r2SCAN+U predicts that LiTiVO4 [P43] has a formation energy per atom of -2.85 eV atom⁻¹.
r2SCAN meta-GGA gives LaYCu10 [Pmmm] a formation energy per atom of -0.17 eV atom⁻¹.